Simulation summary

β-Ga$_{2}$O$_{3}$, Sr dopant on a Ga site, charge 0, spin 1/2, on the Ga site with 6 O at a mean 2.00 Å, about C1 symmetry, nucleus: Ga with 4 O at 1.81 to 1.90 Å, 1.9 Å from the atom with the most spin by r2SCAN on HSE06 geometries (remark: a lower, rearranged state exists) -> C$_{Q}$(⁶⁹Ga) 23.7 MHz, spin-up minus spin-down electron count in the atom's Voronoi cell -0.004 electrons